Calculated properties

MS-B86bl run on InAl3As2Sb2 (P3m1), (11-20) surface, 8.5 Å thin film (remark: doubtful: it includes the strain energy of another functional's geometry) finished: surface formation energy = 0.37 J/m^2
DFT (PBEsol) run on Mo4AlS8 (I-4m2), (001) surface, 9.7 Å thin film finished: WF = 5.03 eV